First-principles data

At the DD-PBE0 on HSE06 geometries level, a defect pair of chlorine on the oxygen site and calcium on the zirconium site (ClO–CaZr) in monoclinic ZrO<sub>2</sub> (P2<sub>1</sub>/c, #14) (charge 0, spin 1/2, on the O site with 3 Zr at a mean 2.09 Å, about C1 symmetry, nucleus: Zr with 7 O at 2.06 to 2.24 Å, 2.22 Å from the atom with the most spin) (remark: this charge is never the stable one; the isotropic part lacks core polarization) shows a ⁹¹Zr anisotropic hyperfine coupling constant b (A∥ = a + 2b) of -0.84 MHz.